Computed values

crystal, symmetry, case, theory, remark, result
SrTiO3 (amorphous), -, "reaction Ti-O + H2 → Ti-H + H-O of one molecule with one Ti-O bond, for one 1.79 Å Ti–O bond chosen for a low-energy transition state, attacked Ti bonded to 5 O, leaving O bonded to 1 Ti and 3 Sr at 108°, 119° and 131° to that bond", PBE0-D3(BJ) on r2SCAN+rVV10 geometries, a learned potential made the glass; reducing the cations instead may be far more favourable; the attacked bond doesn't fully break, calculated HOMO–LUMO gap of the transition-state cell at Γ 5.35 eV; calculated Γ–Γ gap of the periodic cell in the product configuration 5.10 eV
scission of the Si-N bond of Si(NH2)3-NH2 (a Si3N4 model cluster) by HF2⁻ in aqueous solution, -, "no further explicit solvent waters, etchant at 1 M, associative pathway", ωB97M-V/SMD//B3LYP-D4, this method missed its lab check; with so few waters the barrier may be far off; ωB97M-V's Si-N barriers are far below those from measured etch rates, electronic part (gas phase) of the Gibbs activation barrier at 25 °C 10.2 kJ/mol; continuum solvation component of the Gibbs free energy barrier at 25 °C 10.3 kJ/mol; ZPE contribution to ΔG‡ at 25 °C 12.1 kJ/mol; thermal enthalpy term ΔH‡_therm of the Gibbs energy of activation at 25 °C 1.7 kJ/mol; −TΔS contribution to ΔG‡ at 25 °C 33.0 kJ/mol
amorphous In-Ga-Zn-O (In:Ga:Zn = 2:3:1), -, "O atom (bonded to 3 Ga; to 3 Ga and 1 Zn without the defect; 3.88 Å from the defect) at interstitial H (charge +1; as a hydroxyl; nearest metals Ga at 2.4 Å, In at 2.5 Å, Ga at 2.5 Å, Ga at 2.8 Å and Ga at 3.0 Å)", r²SCAN, such values missed their lab check; a learned potential made the glass; includes a lasting rearrangement of the glass, nuclear quadrupole coupling constant C_Q of ¹⁷O 4.75 MHz; asymmetry parameter η of the electric field gradient tensor 0.21
bixbyite In2O3, Ia-3, "Te on O's site, charge +1, spin 1/2, about C1 symmetry, nucleus: O with 4 In at 2.14 to 2.28 Å, 3.36 Å from the atom with the most spin", r2SCAN on HSE06 geometries, this charge is never the stable one; in a test radical the isotropic part was over 25% off the all-electron value, isotropic part of the ¹⁷O hyperfine tensor -46.7 MHz; anisotropic ¹⁷O hyperfine coupling constant b (A∥ = a + 2b) -8.85 MHz
β-Si3N4(0001) surface terminated with 6.0 NH2 and 6.0 NH per nm², -, "band of the antisymmetric deformation of CH3 bonded to O (4 modes per cell) at the reacting site after the step N-H* + SiPh(OMe)3 → N-SiPh(OMe)2* + MeOH, cell area 1.5 nm²", GGA-PBEsol, "not checked against measurements; the product may have lower forms; rough, from few k-points", "integrated IR absorption intensity per cell, summed over both in-plane polarisations 25 km/mol"
S vacancy with added Cl near the interface of amorphous Al2O3 on monolayer MoS2, -, at a depth of 1.5 Å in single-layer MoS2 from interface 1, HSE06+D3(BJ), one site in one model; not checked against measurements, "E_pass with Cl2 molecules, EF at midgap of monolayer MoS2, negative means exothermic -2.85 eV; passivation reaction energy (negative if exothermic) from HCl, releasing 1/2 H2 (Fermi level at mid-gap of monolayer MoS2) -1.87 eV"
splitting of surface-bound Ru(CH3C(CH2)CH3)Cl3 into RuCl3 and CH3C(CH2)CH3 adsorbates on the aluminum/ruthenium-terminated (110) face of RuAl, -, -, RPBE//rev-vdW-DF2, this method puts whole depositions too far uphill, "reaction energy relative to isolated adsorbed species, without coadsorbate interactions -0.02 eV"
pristine (010) facet of β-phase Ga2O3, -, "As atom (in AsH2; bonded to 2 H, and to 2 Ga of the surface) of reacted AsH3 (split into AsH2 (on Ga) and H (on O)), adsorption density 0.73 nm⁻²", r2SCAN on r2SCAN+rVV10 geometries, "the surface is metastable, as it has a lower form; other products may be lower", "ground-state QTAIM charge of As 0.20 e; Bader charge on As in the core-hole state, including the charge of the hole 0.08 e; Bader electrons gained by the adsorbate upon core-hole creation (overestimates the charge transfer) 0.53"